Calculated properties

* AsSb in P6_3mc, hexagonal: HSE06 with spin-orbit coupling E_g(HSE06) − E_g(HSE06+SOC) 0.00 eV